[r²SCAN] reduced-density amorphous InGaZnO4 (ρ = 4.75 g cm⁻³), O atom (bonded to 2 Ga and 1 Zn; 3.08 Å from the defect) at interstitial H (charge -1; as a hydroxyl; nearest metals Zn at 2.3 Å, Ga at 2.3 Å, In at 2.6 Å, In at 2.8 Å and In at 2.8 Å) (remark: such values missed their lab check; a learned potential made the glass; it may ionize in a larger cell; metals trap two of the electrons, and in HSE06 such forms are almost never as stable as charge +1; includes a lasting rearrangement of the glass): ¹⁷O quadrupolar coupling constant C_Q = 6.17 MHz, η_Q = 0.51